Relaxed structures from a DFT study of an ordered monolayer of the phosphonic acid C6H7O3P (R-PO(OH)2 → RPO3H* + ½ H2, R = phenyl) on bare Ni(111)

They can include metastable forms, forms that only their symmetry keeps from distorting, and reference structures, such as a clean host or a free molecule. Many lattices were held, and may come from another functional. Learned potentials proposed many of the starting structures, and made any amorphous part.

A slab (12 C, 12 H, 32 Ni, 6 O and 2 P atoms, net moment 21.2 μB), relaxed in rev-vdW-DF2 with the first 16 atoms held:
64
Lattice="-7.3508 4.244 0 -2.4503 -4.244 0 0 0 36" pbc="T T F"
Ni -2.45 -2.829 1
Ni -6.126 -0.707 1
Ni -3.675 -0.707 1
Ni -1.225 -0.707 1
Ni -7.351 1.415 1
Ni -4.901 1.415 1
Ni -2.45 1.415 1
Ni -6.126 3.537 1
Ni -4.901 -1.415 3.001
Ni -2.45 -1.415 3.001
Ni -8.576 0.707 3.001
Ni -6.126 0.707 3.001
Ni -3.675 0.707 3.001
Ni -1.225 0.707 3.001
Ni -7.351 2.829 3.001
Ni -4.901 2.829 3.001
Ni -2.461 -4.233 5.014
Ni -7.344 0.012 5.007
Ni -4.905 -0.021 5.027
Ni -2.461 -0.01 5.047
Ni -8.571 2.121 5.038
Ni -6.122 2.126 4.976
Ni -3.664 2.116 5.008
Ni -3.663 -2.127 5.067
Ni -8.574 -0.699 6.927
Ni -4.901 1.403 6.933
Ni -6.187 -0.73 7.05
Ni -1.23 -0.694 7.026
Ni -7.286 1.42 7.03
Ni -2.446 1.403 7.039
Ni -2.411 -2.829 7.087
Ni -3.715 -0.706 7.095
O -6.624 -0.974 9.029
O -6.822 1.684 8.985
O -1.154 -0.68 9.081
O -2.041 -2.979 9.241
O -4.059 -0.553 9.164
O -2.494 1.382 9.168
H -0.479 0.067 9.307
H -3.2 0.641 9.328
P -5.28 -1.368 9.615
P -8.153 2.082 9.597
H -5.966 3.098 11.171
C -5.342 -1.42 11.407
C -7.983 2.321 11.365
H -5.655 0.711 11.561
H -2.572 0.68 11.578
H -2.624 -2.605 11.842
C -6.793 2.882 11.859
C -5.182 -2.623 12.113
C -5.537 -0.224 12.112
C -1.698 -2.18 12.234
C -6.673 3.16 13.22
C -5.217 -2.621 13.509
C -5.571 -0.227 13.505
C -1.573 -1.9 13.596
H -8.197 -0.649 13.6
H -5.72 0.713 14.041
H -2.643 0.681 14.047
C -7.736 2.891 14.088
C -5.411 -1.426 14.205
H -2.409 -2.111 14.267
H -7.637 3.113 15.155
H -5.439 -1.429 15.298

A slab (12 C, 12 H, 32 Ni, 6 O and 2 P atoms, net moment 21.1 μB), relaxed in rev-vdW-DF2 with the first 16 atoms held:
64
Lattice="-7.3508 4.244 0 -2.4503 -4.244 0 0 0 36" pbc="T T F"
Ni -2.45 -2.829 1
Ni -6.126 -0.707 1
Ni -3.675 -0.707 1
Ni -1.225 -0.707 1
Ni -7.351 1.415 1
Ni -4.901 1.415 1
Ni -2.45 1.415 1
Ni -6.126 3.537 1
Ni -4.901 -1.415 3.001
Ni -2.45 -1.415 3.001
Ni -8.576 0.707 3.001
Ni -6.126 0.707 3.001
Ni -3.675 0.707 3.001
Ni -1.225 0.707 3.001
Ni -7.351 2.829 3.001
Ni -4.901 2.829 3.001
Ni -3.667 -2.125 5.042
Ni -1.229 -2.126 5.022
Ni -7.354 0.02 5.014
Ni -4.9 0.004 5.006
Ni -2.454 0.023 5.021
Ni -0.001 0.001 5.007
Ni -6.111 2.118 5.037
Ni -3.677 2.116 5.03
Ni -6.151 -0.705 6.949
Ni -8.566 -0.706 6.974
Ni -3.672 -0.698 6.978
Ni -1.259 -0.704 6.957
Ni -2.454 -2.863 7.081
Ni -4.89 -2.791 7.105
Ni -7.332 1.438 7.061
Ni -4.896 1.383 7.113
O -4.822 -2.268 9.03
O -7.229 1.931 8.969
O -2.315 -3.161 9.08
O -4.764 1.073 9.123
O -1.774 -0.725 9.5
H -1.06 -0.003 9.475
H -6.039 0.007 9.555
P -8.591 2.013 9.646
O -6.738 -0.715 9.67
P -3.732 2.032 9.728
H -3.356 -0.458 11.226
C -8.417 1.695 11.402
C -3.576 1.679 11.489
H -6.389 2.449 11.462
H -3.07 -3.349 11.648
C -3.375 0.365 11.943
C -7.214 2.024 12.042
C -2.127 -3.093 12.141
H -6.265 -0.494 12.075
C -6.084 -1.515 12.417
C -3.202 0.118 13.305
C -7.074 1.812 13.414
C -1.98 -3.306 13.512
H -3.038 -0.905 13.647
C -5.923 -1.771 13.779
H -6.132 2.068 13.902
H -2.808 -3.739 14.078
C -8.132 1.268 14.148
C -3.245 1.17 14.224
H -5.966 -0.94 14.489
H -8.02 1.101 15.223
H -3.111 0.97 15.291

A slab (12 C, 12 H, 32 Ni, 6 O and 2 P atoms, net moment 20.7 μB), relaxed in rev-vdW-DF2 with the first 16 atoms held:
64
Lattice="-1.2251 6.366 0 -6.1257 -2.122 0 0 0 36" pbc="T T F"
Ni -6.126 -0.707 1
Ni -3.675 -0.707 1
Ni -4.901 1.415 1
Ni -2.45 1.415 1
Ni -6.126 3.537 1
Ni -3.675 3.537 1
Ni -1.225 3.537 1
Ni -2.45 5.659 1
Ni -4.901 -1.415 3.001
Ni -6.126 0.707 3.001
Ni -3.675 0.707 3.001
Ni -1.225 0.707 3.001
Ni -4.901 2.829 3.001
Ni -2.45 2.829 3.001
Ni -3.675 4.951 3.001
Ni -1.225 4.951 3.001
Ni -2.433 -0.008 5.032
Ni -6.118 2.124 4.999
Ni -3.668 2.108 5.002
Ni -1.223 2.104 5.025
Ni -4.906 4.247 4.995
Ni -2.447 4.255 5.004
Ni -4.91 0.008 5.055
Ni -7.335 4.245 5.088
Ni -3.653 3.544 6.938
Ni -1.233 3.52 6.941
Ni -3.671 -0.724 6.984
Ni -4.907 1.416 7.046
Ni -2.479 1.408 7.038
Ni -6.114 -0.683 7.127
Ni -6.105 3.523 7.056
Ni -2.428 5.613 7.109
O -5.314 2.711 8.778
O -2.696 1.219 8.953
O -2.269 5.62 9.115
O -6.292 -0.515 9.171
H -5.028 -1.039 9.56
P -1.39 0.716 9.57
H -2.844 4.493 9.737
O -4.054 -1.334 9.852
P -4.823 3.54 9.98
O -3.289 3.64 10.189
H -0.865 3.787 10.588
H -3.73 0.536 11.233
C -1.582 0.7 11.36
C -6.569 2.023 11.528
C -5.45 2.862 11.51
H -5.603 -1.177 11.82
C -2.87 0.565 11.901
C -0.479 0.787 12.221
C -4.876 3.3 12.716
C -1.004 3.769 12.749
H -4.007 3.963 12.694
H -1.89 3.133 12.758
C -3.045 0.469 13.281
C -0.663 0.708 13.601
H -4.053 0.364 13.689
C -6.555 2.073 13.946
C -5.421 2.892 13.93
C -1.94 0.531 14.134
H -5.925 -1.33 14.263
H -4.964 3.222 14.867
H -0.869 3.888 14.899
H -2.078 0.461 15.216

A slab (12 C, 12 H, 32 Ni, 6 O and 2 P atoms, net moment 20.6 μB), relaxed in rev-vdW-DF2 with the first 16 atoms held:
64
Lattice="-1.2251 6.366 0 -6.1257 -2.122 0 0 0 36" pbc="T T F"
Ni -6.126 -0.707 1
Ni -3.675 -0.707 1
Ni -4.901 1.415 1
Ni -2.45 1.415 1
Ni -6.126 3.537 1
Ni -3.675 3.537 1
Ni -1.225 3.537 1
Ni -2.45 5.659 1
Ni -4.901 -1.415 3.001
Ni -6.126 0.707 3.001
Ni -3.675 0.707 3.001
Ni -1.225 0.707 3.001
Ni -4.901 2.829 3.001
Ni -2.45 2.829 3.001
Ni -3.675 4.951 3.001
Ni -1.225 4.951 3.001
Ni -4.902 0.006 5.001
Ni -3.676 2.101 5.037
Ni -1.237 2.121 5.019
Ni -4.904 4.243 4.999
Ni -2.449 4.248 4.999
Ni -1.222 6.352 5.031
Ni -2.429 0.002 5.052
Ni -6.112 2.129 5.052
Ni -3.675 3.528 6.942
Ni -6.136 -0.709 6.955
Ni -3.675 -0.71 6.961
Ni -1.238 3.533 6.98
Ni -4.932 1.386 7.102
Ni -2.446 1.419 7.118
Ni -6.093 3.562 7.087
Ni -2.455 5.627 7.103
O -5.044 1.067 9.029
O -5.992 3.94 9.038
O -2.245 5.169 8.995
O -2.539 1.437 9.078
H -1.321 1.257 9.769
H -4.821 3.528 9.76
P -1.2 5.925 9.833
P -3.871 1.58 9.873
O -0.43 0.991 10.248
O -4.046 3.078 10.288
H -1.255 3.14 10.547
H -3.955 5.362 10.583
C -3.672 0.743 11.444
C -0.987 5.087 11.405
C -3.058 -0.513 11.5
C -1.132 3.698 11.471
H -5.616 -1.573 12.534
C -4.064 1.38 12.63
H -4.544 2.357 12.586
C -6.946 3.708 12.584
H -1.262 1.968 12.747
C -1.139 3.052 12.707
C -4.05 5.245 12.731
H -3.548 4.277 12.761
C -6.942 3.057 13.817
C -3.195 -0.477 13.913
C -3.825 0.768 13.86
C -0.993 3.794 13.881
H -6.813 3.641 14.733
H -4.123 1.277 14.781
H -1.005 3.287 14.85
H -2.985 -0.948 14.878

A slab (12 C, 12 H, 32 Ni, 6 O and 2 P atoms, net moment 21.1 μB), relaxed in rev-vdW-DF2 with the first 16 atoms held:
64
Lattice="-2.4503 8.488 0 -4.9006 0 0 0 0 36" pbc="T T F"
Ni -4.901 1.415 1
Ni -2.45 1.415 1
Ni -3.675 3.537 1
Ni -1.225 3.537 1
Ni -4.901 5.659 1
Ni -2.45 5.659 1
Ni -6.126 7.781 1
Ni -3.675 7.781 1
Ni -3.675 0.707 3.001
Ni -1.225 0.707 3.001
Ni -4.901 2.829 3.001
Ni -2.45 2.829 3.001
Ni -6.126 4.951 3.001
Ni -3.675 4.951 3.001
Ni -4.901 7.073 3.001
Ni -2.45 7.073 3.001
Ni -3.67 2.12 5.001
Ni -4.9 4.245 5.04
Ni -2.428 4.234 5.021
Ni -6.102 6.369 5.048
Ni -3.665 6.363 5.002
Ni -7.348 8.482 4.997
Ni -2.462 0.008 5.05
Ni -1.244 2.128 5.053
Ni -4.91 1.413 6.933
Ni -3.648 3.524 6.965
Ni -2.432 5.642 6.971
Ni -3.68 7.795 6.965
Ni -2.463 1.417 7.141
Ni -4.855 5.678 7.077
Ni -6.161 7.77 7.1
Ni -1.191 3.535 7.161
O -4.33 5.629 8.965
O -6.562 7.813 9.037
O -2.79 1.49 9.059
O -5.701 3.487 9.121
H -6.628 6.526 9.742
H -5.362 2.175 9.769
P -5.28 4.799 9.848
P -3.745 0.599 9.859
O -1.662 5.615 10.229
O -5.051 1.34 10.29
H -2.88 3.283 10.531
H -3.887 7.443 10.464
C -3.035 0.065 11.416
C -4.54 4.356 11.42
C -4.326 7.764 11.411
C -3.36 3.6 11.459
C -3.613 0.439 12.636
H -4.519 1.044 12.638
C -5.141 4.76 12.62
H -6.042 5.37 12.589
H -2.858 6.741 12.598
C -3.748 7.372 12.614
H -1.889 2.649 12.704
C -2.802 3.245 12.683
C -3.025 0.046 13.84
C -4.583 4.392 13.845
C -4.31 7.769 13.83
C -3.41 3.64 13.879
H -3.479 0.353 14.787
H -2.967 3.353 14.837
H -5.063 4.715 14.773
H -3.846 7.461 14.771

A slab (12 C, 12 H, 40 Ni, 6 O and 2 P atoms, net moment 25.9 μB), relaxed in rev-vdW-DF2 with the first 20 atoms held:
72
Lattice="1.2251 10.61 0 -4.9006 0 0 0 0 36" pbc="T T F"
Ni -2.45 1.415 1
Ni 0 1.415 1
Ni -3.675 3.537 1
Ni -1.225 3.537 1
Ni -2.45 5.659 1
Ni 0 5.659 1
Ni -3.675 7.781 1
Ni -1.225 7.781 1
Ni -2.45 9.903 1
Ni 0 9.903 1
Ni -3.675 0.707 3.001
Ni -1.225 0.707 3.001
Ni -2.45 2.829 3.001
Ni 0 2.829 3.001
Ni -3.675 4.951 3.001
Ni -1.225 4.951 3.001
Ni -2.45 7.073 3.001
Ni 0 7.073 3.001
Ni -3.675 9.195 3.001
Ni -1.225 9.195 3.001
Ni -1.228 2.122 5.038
Ni -2.468 4.231 5.023
Ni 0.002 4.23 5.013
Ni -3.681 6.343 5.042
Ni -1.234 6.356 4.994
Ni -2.453 8.5 5.023
Ni -0.002 8.479 4.98
Ni -3.668 10.602 5.015
Ni -2.461 0.005 5.051
Ni -3.655 2.119 5.064
Ni 0.013 1.379 6.973
Ni -1.237 3.519 6.979
Ni -2.476 5.682 7.021
Ni 0.007 5.689 7.025
Ni -3.683 7.772 6.982
Ni -1.227 7.784 6.966
Ni 0.002 9.855 6.96
Ni -3.689 3.505 7.123
Ni -2.408 1.388 7.153
Ni -2.467 9.867 7.153
O -1.089 4.957 8.562
O -3.957 3.54 9.09
O -2.103 1.268 9.165
O -2.553 9.933 9.182
H -3.139 6.287 9.558
H 0.821 9.75 9.65
P -0.259 4.253 9.704
O -0.149 9.476 9.801
P -1.303 10.557 9.835
H -1.649 2.552 9.98
O -1.215 3.309 10.516
C -3.573 6.325 10.563
C 0.288 5.45 10.917
H -4.335 1.803 11.084
H -2.255 7.895 11.211
C -3.073 7.231 11.495
C -2.894 0.256 11.563
C -3.852 1.232 11.879
C -0.256 5.498 12.21
H -0.29 9.387 12.335
H -1.072 4.825 12.48
C -1.039 10.142 12.584
C -3.604 7.268 12.787
C 0.254 6.406 13.14
C -4.182 1.477 13.211
H -0.034 2.233 13.449
H -3.199 7.973 13.519
C -1.375 10.392 13.916
H -0.168 6.439 14.148
C -3.557 0.75 14.23
H -0.88 9.83 14.713
H -3.818 0.942 15.274

A slab (12 C, 12 H, 40 Ni, 6 O and 2 P atoms, net moment 26 μB), relaxed in rev-vdW-DF2 with the first 20 atoms held:
72
Lattice="1.2251 10.61 0 -4.9006 0 0 0 0 36" pbc="T T F"
Ni -2.45 1.415 1
Ni 0 1.415 1
Ni -3.675 3.537 1
Ni -1.225 3.537 1
Ni -2.45 5.659 1
Ni 0 5.659 1
Ni -3.675 7.781 1
Ni -1.225 7.781 1
Ni -2.45 9.903 1
Ni 0 9.903 1
Ni -3.675 0.707 3.001
Ni -1.225 0.707 3.001
Ni -2.45 2.829 3.001
Ni 0 2.829 3.001
Ni -3.675 4.951 3.001
Ni -1.225 4.951 3.001
Ni -2.45 7.073 3.001
Ni 0 7.073 3.001
Ni -3.675 9.195 3.001
Ni -1.225 9.195 3.001
Ni -3.681 2.133 5
Ni -1.232 2.12 4.975
Ni 0.003 4.233 5.027
Ni -1.224 6.353 5.012
Ni -2.46 8.48 5.038
Ni 0.011 8.476 5.047
Ni -1.234 10.588 5.011
Ni 1.211 10.59 5.007
Ni -2.453 4.246 5.057
Ni -3.654 6.366 5.07
Ni -2.464 1.406 6.931
Ni -0.009 1.4 6.929
Ni -1.213 3.474 7.024
Ni 0.014 5.643 6.975
Ni -1.223 7.764 6.963
Ni -2.482 9.918 7.028
Ni -3.68 3.507 7.099
Ni -2.408 5.651 7.138
Ni -0.048 9.917 7.076
Ni -3.678 7.751 7.157
O -2.046 5.539 9.115
O -0.146 10.035 9.135
O -1.218 3.101 9.211
O -3.655 3.496 9.2
O -3.648 7.853 9.157
O -2.604 10.226 9.196
H -0.229 3.343 9.386
H -1.603 10.018 9.382
P -2.352 4.157 9.663
P -3.815 9.275 9.657
C 1.069 9.309 11.448
H -1.007 0.692 11.539
C -2.255 4.175 11.454
H -0.855 5.827 11.483
H -3.001 7.325 11.645
H -3.613 2.508 11.715
C -1.398 5.091 12.085
C 0.6 10.453 12.115
C -2.953 3.224 12.213
C -3.355 8.212 12.178
C -1.244 5.053 13.471
C 0.615 10.495 13.509
C -2.798 3.196 13.6
C -3.339 8.264 13.573
H -0.984 0.773 14.025
H -0.57 5.762 13.959
H -2.959 7.411 14.141
H -3.35 2.459 14.19
C -1.943 4.108 14.228
C -3.803 9.403 14.237
H -1.82 4.081 15.314
H -3.79 9.441 15.329

A slab (12 C, 12 H, 40 Ni, 6 O and 2 P atoms, net moment 25.9 μB), relaxed in rev-vdW-DF2 with the first 20 atoms held:
72
Lattice="1.2251 10.61 0 -4.9006 0 0 0 0 36" pbc="T T F"
Ni -2.45 1.415 1
Ni 0 1.415 1
Ni -3.675 3.537 1
Ni -1.225 3.537 1
Ni -2.45 5.659 1
Ni 0 5.659 1
Ni -3.675 7.781 1
Ni -1.225 7.781 1
Ni -2.45 9.903 1
Ni 0 9.903 1
Ni -3.675 0.707 3.001
Ni -1.225 0.707 3.001
Ni -2.45 2.829 3.001
Ni 0 2.829 3.001
Ni -3.675 4.951 3.001
Ni -1.225 4.951 3.001
Ni -2.45 7.073 3.001
Ni 0 7.073 3.001
Ni -3.675 9.195 3.001
Ni -1.225 9.195 3.001
Ni -3.68 2.106 5.005
Ni -1.243 2.103 5.011
Ni -2.454 4.25 5.016
Ni -0.003 4.235 4.984
Ni -3.663 6.365 5.041
Ni -1.229 6.359 5.018
Ni -2.466 8.467 5.03
Ni -1.218 10.6 5.043
Ni 1.217 10.591 5.012
Ni 0.003 8.491 5.068
Ni -0.011 1.412 6.968
Ni -3.691 3.529 6.971
Ni -1.213 3.513 6.965
Ni 0.013 5.616 6.958
Ni -1.231 7.767 6.988
Ni -2.442 9.876 6.96
Ni -2.486 1.439 7.079
Ni -2.41 5.61 7.121
Ni -3.686 7.758 7.138
Ni 0.015 9.908 7.156
O -2.748 1.571 9.004
O -2.281 5.576 9.132
O -3.997 7.517 9.053
O 0.238 10.29 9.116
H -0.742 5.412 9.604
O 0.225 5.123 9.734
P -3.533 6.238 9.748
P -2.192 0.376 9.792
H -3.035 10.101 9.758
O -2.101 9.916 10.087
H -0.265 2.399 10.401
C -1.601 0.981 11.373
C -0.634 2.002 11.352
C -3.175 6.609 11.465
H 0.57 8.435 11.45
H -1.946 4.843 11.763
C -3.708 7.765 12.05
C -2.366 5.745 12.219
H -4.288 3.308 12.531
C -2.073 0.482 12.594
C -0.141 2.516 12.551
H -1.605 10.304 12.601
C -3.426 8.059 13.384
C -2.084 6.047 13.551
C -1.575 1.003 13.79
C -0.612 2.016 13.77
H -3.84 8.964 13.835
H -1.441 5.381 14.132
C -2.613 7.204 14.133
H -1.947 0.62 14.744
H -0.223 2.418 14.709
H -2.385 7.441 15.175

A slab (12 C, 12 H, 40 Ni, 6 O and 2 P atoms, net moment 25.3 μB), relaxed in rev-vdW-DF2 with the first 20 atoms held:
72
Lattice="-12.2514 0 0 0 -4.244 0 0 0 36" pbc="T T F"
Ni -9.801 -2.829 1
Ni -7.351 -2.829 1
Ni -4.901 -2.829 1
Ni -2.45 -2.829 1
Ni 0 -2.829 1
Ni -11.026 -0.707 1
Ni -8.576 -0.707 1
Ni -6.126 -0.707 1
Ni -3.675 -0.707 1
Ni -1.225 -0.707 1
Ni -11.026 -3.537 3.001
Ni -8.576 -3.537 3.001
Ni -6.126 -3.537 3.001
Ni -3.675 -3.537 3.001
Ni -1.225 -3.537 3.001
Ni -9.801 -1.415 3.001
Ni -7.351 -1.415 3.001
Ni -4.901 -1.415 3.001
Ni -2.45 -1.415 3.001
Ni 0 -1.415 3.001
Ni -9.792 -4.242 5.01
Ni -7.364 -4.227 5.043
Ni -4.902 -4.238 4.989
Ni -2.436 -4.23 5.039
Ni -0.008 -4.241 5.011
Ni -11.027 -2.119 4.992
Ni -6.134 -2.115 5.016
Ni -3.666 -2.12 5.015
Ni -8.558 -2.103 5.055
Ni -1.242 -2.107 5.058
Ni -12.229 -2.825 6.979
Ni -9.822 -2.819 6.967
Ni -4.899 -2.813 6.98
Ni -11.024 -0.704 6.977
Ni -6.107 -0.69 6.975
Ni -3.696 -0.695 6.964
Ni -7.322 -2.804 7.11
Ni -2.478 -2.817 7.114
Ni -8.604 -0.691 7.115
Ni -1.195 -0.704 7.108
O -7.004 -2.973 9.032
O -0.885 -0.527 9.031
O -2.702 -2.974 9.068
O -8.815 -0.531 9.072
H -3.02 -1.78 9.832
H -9.139 -1.724 9.838
P -1.988 -4.11 9.865
P -8.105 -3.636 9.867
O -9.218 -2.633 10.34
O -3.098 -0.871 10.338
H -11.692 -2.853 10.369
H -5.564 -0.666 10.366
C -0.021 -2.817 11.294
C -6.137 -0.683 11.296
C -1.296 -3.398 11.352
C -7.408 -0.095 11.357
C -11.738 -2.203 12.427
H -10.743 -1.755 12.373
H -4.599 -1.727 12.382
C -5.594 -1.277 12.436
C -2.033 -3.366 12.546
H -9.116 -3.87 12.603
H -3.018 -3.837 12.591
C -8.134 -0.102 12.558
C -0.226 -2.157 13.611
C -6.32 -1.294 13.629
C -1.495 -2.742 13.671
C -7.587 -0.706 13.69
H -5.898 -1.772 14.517
H -12.064 -1.662 14.493
H -2.069 -2.712 14.601
H -8.151 -0.714 14.626

A slab (12 C, 12 H, 40 Ni, 6 O and 2 P atoms, net moment 25.9 μB), relaxed in rev-vdW-DF2 with the first 20 atoms held:
72
Lattice="1.2251 10.61 0 -4.9006 0 0 0 0 36" pbc="T T F"
Ni -2.45 1.415 1
Ni 0 1.415 1
Ni -3.675 3.537 1
Ni -1.225 3.537 1
Ni -2.45 5.659 1
Ni 0 5.659 1
Ni -3.675 7.781 1
Ni -1.225 7.781 1
Ni -2.45 9.903 1
Ni 0 9.903 1
Ni -3.675 0.707 3.001
Ni -1.225 0.707 3.001
Ni -2.45 2.829 3.001
Ni 0 2.829 3.001
Ni -3.675 4.951 3.001
Ni -1.225 4.951 3.001
Ni -2.45 7.073 3.001
Ni 0 7.073 3.001
Ni -3.675 9.195 3.001
Ni -1.225 9.195 3.001
Ni -1.235 2.12 5.035
Ni -2.471 4.228 5.018
Ni -0.002 4.228 5.01
Ni -3.684 6.34 5.04
Ni -1.234 6.353 4.991
Ni -2.452 8.491 5.002
Ni -0.001 8.491 5.002
Ni -3.673 10.596 5.029
Ni -2.446 0 5.064
Ni -3.663 2.116 5.05
Ni 0.001 1.385 6.963
Ni -1.24 3.52 6.978
Ni -2.476 5.676 7.022
Ni 0.001 5.686 7.026
Ni -3.675 7.759 6.972
Ni -1.225 7.77 6.954
Ni -2.435 1.401 7.129
Ni -3.696 3.513 7.102
Ni 0.023 9.849 7.079
Ni -2.444 9.855 7.069
O -1.092 4.972 8.596
O -2.379 1.358 9.143
O -3.909 3.612 9.059
O -2.394 9.723 9.175
O 0.066 9.706 9.414
H -3.409 9.846 9.445
H -3.192 6.355 9.608
P -0.237 4.249 9.699
P -1.154 10.559 9.748
H -1.695 2.578 9.928
O -1.153 3.239 10.485
C -3.576 6.307 10.633
C 0.313 5.39 10.966
H -4.094 1.718 11.256
H -2.241 7.837 11.345
C -2.642 0.12 11.51
C -3.038 7.139 11.611
C -3.569 1.073 11.966
H -0.012 9.178 12.056
C -0.167 5.328 12.283
C -0.734 9.913 12.42
H -0.961 4.623 12.536
C -3.501 7.062 12.928
C -3.813 1.197 13.333
C 0.38 6.164 13.259
H -4.538 1.934 13.686
H -3.063 7.708 13.694
C -0.981 10.048 13.787
C -3.13 0.382 14.242
H 0.009 6.109 14.286
H -0.441 9.418 14.497
H -3.321 0.485 15.313

A slab (6 C, 6 H, 24 Ni, 3 O and 1 P atoms, net moment 15.7 μB), relaxed in rev-vdW-DF2 with the first 12 atoms held:
40
Lattice="-1.2251 6.366 0 -4.9006 0 0 0 0 36" pbc="T T F"
Ni -4.901 1.415 1
Ni -2.45 1.415 1
Ni -3.675 3.537 1
Ni -1.225 3.537 1
Ni -4.901 5.659 1
Ni -2.45 5.659 1
Ni -3.675 0.707 3.001
Ni -1.225 0.707 3.001
Ni -4.901 2.829 3.001
Ni -2.45 2.829 3.001
Ni -3.675 4.951 3.001
Ni -1.225 4.951 3.001
Ni -3.675 2.122 5
Ni -1.227 2.134 5.017
Ni -4.9 4.225 5.034
Ni -3.67 6.353 5.011
Ni -1.239 6.351 5.015
Ni -2.446 4.244 5.067
Ni -4.896 1.396 6.967
Ni -2.458 1.401 6.966
Ni -4.908 5.664 6.963
Ni -3.67 3.497 7.055
Ni -1.205 3.512 7.114
Ni -2.469 5.69 7.131
O -2.635 5.74 9.138
O -1.155 3.603 9.185
O -3.591 3.342 9.287
H -4.587 3.578 9.44
P -2.403 4.343 9.697
C -2.351 4.419 11.492
H -3.537 6.227 11.594
H -1.144 2.629 11.696
C -1.662 3.436 12.223
C -3.011 5.459 12.167
C -1.63 3.501 13.617
C -2.983 5.509 13.562
H -3.506 6.314 14.085
H -1.08 2.744 14.181
C -2.293 4.533 14.286
H -2.267 4.58 15.378

A slab (6 C, 6 H, 24 Ni, 3 O and 1 P atoms, net moment 15 μB), relaxed in rev-vdW-DF2 with the first 12 atoms held:
40
Lattice="-7.3508 0 0 0 -4.244 0 0 0 36" pbc="T T F"
Ni -4.901 -2.829 1
Ni -2.45 -2.829 1
Ni 0 -2.829 1
Ni -6.126 -0.707 1
Ni -3.675 -0.707 1
Ni -1.225 -0.707 1
Ni -6.126 -3.537 3.001
Ni -3.675 -3.537 3.001
Ni -1.225 -3.537 3.001
Ni -4.901 -1.415 3.001
Ni -2.45 -1.415 3.001
Ni 0 -1.415 3.001
Ni -2.465 -4.238 5.041
Ni 0 -4.239 5
Ni -6.122 -2.119 5.002
Ni -1.231 -2.118 5.013
Ni -4.884 -0.004 5.029
Ni -3.659 -2.11 5.06
Ni -7.327 -2.817 7
Ni -4.928 -2.825 6.987
Ni -6.141 -0.703 7
Ni -1.203 -0.698 6.977
Ni -2.432 -2.816 7.074
Ni -3.715 -0.708 7.161
O -1.911 -3.1 8.928
O -3.709 -0.668 9.156
P -2.893 -3.802 9.88
H -0.274 -0.734 9.888
H -3.935 -1.911 10.006
O -3.913 -2.797 10.535
C -0.679 -0.825 10.901
C -1.944 -0.295 11.203
H -6.311 -1.894 11.649
C -7.289 -1.47 11.892
C -2.459 -0.402 12.503
H -3.438 -4.221 12.736
C -0.46 -1.585 13.183
C -1.714 -1.049 13.488
H -7.238 -2.104 13.956
H -2.116 -1.14 14.5

A slab (6 C, 6 H, 24 Ni, 3 O and 1 P atoms, net moment 15 μB), relaxed in rev-vdW-DF2 with the first 12 atoms held:
40
Lattice="-7.3508 0 0 0 -4.244 0 0 0 36" pbc="T T F"
Ni -4.901 -2.829 1
Ni -2.45 -2.829 1
Ni 0 -2.829 1
Ni -6.126 -0.707 1
Ni -3.675 -0.707 1
Ni -1.225 -0.707 1
Ni -6.126 -3.537 3.001
Ni -3.675 -3.537 3.001
Ni -1.225 -3.537 3.001
Ni -4.901 -1.415 3.001
Ni -2.45 -1.415 3.001
Ni 0 -1.415 3.001
Ni -2.458 -4.241 5.028
Ni -0.001 -4.235 5.003
Ni -6.123 -2.121 5.001
Ni -3.658 -2.117 5.05
Ni -1.226 -2.1 5.03
Ni -4.88 -0.007 5.03
Ni -7.313 -2.799 6.994
Ni -4.929 -2.839 6.987
Ni -2.465 -2.824 7.031
Ni -6.134 -0.703 6.991
Ni -1.209 -0.686 7.03
Ni -3.728 -0.738 7.138
O -1.63 -3.561 8.701
O -3.514 -0.957 9.16
H -7.304 -1.136 9.615
P -2.563 -4.152 9.796
H -3.557 -2.198 9.941
O -3.423 -3.061 10.513
C -0.287 -1.206 10.657
C -1.52 -0.655 11.042
H -5.88 -2.284 11.292
C -6.833 -1.846 11.599
C -1.936 -0.734 12.379
H -2.89 -0.294 12.679
C -7.258 -1.935 12.927
C -1.128 -1.376 13.316
H -6.635 -2.45 13.663
H -1.454 -1.445 14.356
